{"compound": "CrGeTe2", "space_group": "Pnnm", "method": "PET-OMat-S (machine-learned potential)", "formation energy [eV per atom]": 0.0}
{"compound": "BAlIn2Sb2As2", "space_group": "Amm2", "method": "GGA-PBEsol", "density of states within about 0.4 eV of the Fermi level [states/eV per atom]": 0.127, "energy of mixing from BAl3Sb2As2 and BIn3Sb2As2 in the Amm2 structure [meV/atom]": -3.410}
{"compound": "GaAlAs2", "space_group": "P3m1", "system": "(11-20) surface, 12.0 Å film", "method": "r²SCAN", "ionization potential [eV]": 5.5}
{"compound": "In5AsSb4", "space_group": "I-4m2", "method": "PET-MAD-S 1.6 (machine-learned potential)", "elastic constant C44 [GPa]": 29.68, "Poisson's ratio (Hill average)": 0.291, "Vickers hardness (empirical estimate) [GPa]": 3.353, "longitudinal speed of sound in a polycrystal [km/s]": 3.664, "transverse speed of sound in a polycrystal [km/s]": 1.988, "elastic Debye temperature [K]": 204.7}
{"compound": "WTe2", "system": "Bi at the W position in a sheet, doped with 25% bismuth, biaxially strained in-plane by -0.75%", "method": "GGA-PBE", "height between the outermost atoms [Å]": 4.696, "mean distance from the doped site to its 6 nearest neighbours [Å]": 3.096, "change in area per atom [%]": 0.000}
{"compound": "(111)-oriented fcc Ni surface", "system": "9.9 Å slab", "method": "GGA-PBE", "remark": "doubtful: it includes the strain energy of another functional's geometry", "surface energy [J/m²]": 2.2, "experiment": "Ni (Fm-3m): mean surface energy 2.28 J/m²"}
{"compound": "(11-20)-oriented CaCN2 surface", "space_group": "R-3m", "system": "3.7 Å slab", "method": "GGA-PBE", "surface energy [J/m²]": 0.5}
{"compound": "(11-20)-oriented ferroelectric LiNbO3 surface", "space_group": "R3c", "system": "5.1 Å slab", "method": "GGA-PBE", "electron affinity [eV]": 2.8, "experiment": "LiNbO3 (R3c): electron affinity 1.5 eV"}
{"compound": "Sc2S3", "space_group": "C2/m", "system": "(010) surface, 10.9 Å film", "method": "vdW-DF-cx", "remark": "doubtful: it includes the strain energy of another functional's geometry", "surface energy [J/m²]": 0.8}
{"compound": "BiSbTe3", "space_group": "R3m", "system": "nanosheet, 1 monolayer", "method": "PET-MAD-S 1.6+D3(BJ) (machine-learned potential)", "cleavage energy [J/m²]": 0.3}
{"compound": "ScAgGe", "space_group": "P-62m", "method": "PET-OMat-S (machine-learned potential)", "formation energy [eV per atom]": -0.6}
{"compound": "Ni2Cu3", "system": "(001) thin film, around 13 Å thick, {110} surface in the parent cubic setting, substitutional Pt on the outermost Ni sites", "method": "GGA-PBE", "mean distance to the nearest neighbour [Å]": 2.509, "height between the outermost atoms [Å]": 11.69, "distance from a replaced site to the nearest atom of the rest of the film [Å]": 2.586}